| Formula | Symmetry | Case | Functional | Remark | Result | experiment |
|---|---|---|---|---|---|---|
| CSi₅ | P3m1 | V_{Si}[0] defect (site 2 of 5), supercell size: 24 atoms | SCAN | doubtful | density of states within about 0.4 eV of the Fermi level 0.221 states/eV per atom | - |
| SiGeN₂O | P2₁ | (100)-oriented surface, 19.1-Å-thick slab | LDA | - | electron affinity 3.9 eV | - |
| Ni | Fm-3m | (110) surface, 4.9 Å film | MACE-MPA-0 (machine-learned potential) | - | surface energy 2.7 J/m² | Ni (fcc, Fm-3m): mean surface energy = 1.8 J/m² |
| Ge7Si | Amm2 | neutral Si vacancy, 32-atom cell, Ge-rich | PET-OMAD-S (machine-learned potential) | - | formation energy 2.2 eV | - |
| ScYGeSiO₇ | P1 | - | PBEsol | - | mean electron effective mass 0.52 electron masses | - |
| MoWSe₂Te₂ | P6̄m2 | - | PBE | doubtful: it includes the strain energy of another functional's geometry | formation energy -0.3 eV per atom | - |
| ZrHfC₂ | P6̄m2 | (112̄0)-oriented surface, 8.3-Å-thick slab | PBEsol | - | work function 3.6 eV | - |
| cubic BAs | F-43m | (110) surface, 5.1 Å film | PBE | - | work function 5.5 eV | - |
| SnO | Pmn21 | sheet, 4 layers | PBE+D3(BJ) | - | cleavage energy 0.4 J/m² | - |
| InTi₂N₃ | P3̄m1 | In_{Ti}[0] defect, 24-atom simulation cell, with respect to the elemental phases | PET-OMat-S (machine-learned potential) | - | formation energy 5.4 eV | - |
| SiH | P3̄m1 | ultrathin sheet, 2-layer | LDA | - | cleavage energy 0.1 J/m² | - |
| Mo₃TiN₄ | P6₃/mmc | Mo_{Ti}[0] defect, 32-atom simulation cell, with respect to the elemental phases | r²SCAN | doubtful: it includes the strain energy of another functional's geometry | formation energy 2.4 eV | - |
| Ti₂Hf₃SiC₆ | P31m | - | LDA | - | density 7.929 g/cm³; mean distance to the nearest neighbour 2.034 Å; lattice constant a 6.279 Å; lattice constant c 4.486 Å; mean distance from Si to its 4 nearest neighbours 1.968 Å; mean distance from Ti to its 4 nearest neighbours 2.136 Å | - |
| orthorhombic tridymite (silica) | C222₁ | (110)-oriented surface, 13.2-Å-thick slab | PBE | - | electron affinity 4.9 eV | SiO2 (phase not stated): electron affinity = 0.9 eV |
| AlAg3 | Pm-3m | - | PBE+D3(BJ) | - | density of states within about 0.4 eV of the Fermi level 0.315 states/eV per atom | - |
| ZrO2 | Pca21 | (100) surface, 10.5 Å film | HSE06 | - | electron affinity 3.2 eV | ZrO2 (phase not stated): electron affinity = 2.5 eV |